{"compound": "glassy Fe42Co26Al20Zr12", "method": "DFT (r2SCAN)", "remark": "a learned potential made the glass", "mass density (ρ) [g/cm^3]": 6.797, "⟨CN⟩": 12.4, "average bond length d_avg [Å]": 2.672, "per-atom formation energy [eV/atom]": -0.0965}